LDA predicts that ordered ScVAl₀.₅Ga₀.₅As (space group #6) (m/n superlattice, m = 1, n = 1) (remark: doubtful: it includes the strain energy of another functional's geometry) has a formation enthalpy of -0.53 eV per atom. EAM (force field) predicts that AlW₂ (space group #69) (remark: doubtful: it relaxed to a cell whose proportions differ from the given one's by over 8%) has an incompressibility of 149 GPa. PBE+D3(BJ) gives a sheet of CdSc2Se4 (two layers, parallel, Se over a deeper Se) an IP of 5.43 eV. PBE predicts that NbMoNi₆ (space group #25) (m/n superlattice, m = 1, n = 1) has an average nearest-neighbor distance around Mo (CN = 12) of 2.574 Å. PBE predicts that Mg₃AsP (space group #111) (m/n superlattice, m = 2, n = 2) has a calculated energy band gap of 0.81 eV. SevenNet-0 (machine-learned potential) gives BeFeCoSi (space group #216) a volume of 9.7 Å3/atom. PBEsol gives Al2AsP (space group P3m1) (1 + 1 superlattice) a harmonic mean of the directional hole effective masses of 0.328 mₑ. PBE gives BaSrZrSnO₆ (space group #47) (m/n superlattice, m = 1, n = 1) a volume of 14.6 Å3/atom.